Simulation summary

According to PET-OMAD-S (machine-learned potential), W3Mo [#10] has an atomic volume of 15.6 Å^3/atom. At the PBE+U level, LiSr2Fe3O6 [#69] shows a net magnetic moment μ of 0.00 μ_B/atom. At the PBE0@PBE level, Sr2AlNbO6 [#123] shows a calculated direct gap Eg,dir of 3.767 eV. At the DFT (PBE) level, NaCuF2 [#123] shows a formation energy of -1.72 eV/atom.